| formula | symmetry | functional | result |
|---|---|---|---|
| Zr2RuGe | P21/m | HSE06 | density of electronic states g(E) within roughly 0.2 eV on either side of the Fermi level 0.254 states/eV per atom |
| KTlH2F4 | I422 | PBEsol | θ_D from elastic constants 211.5 K |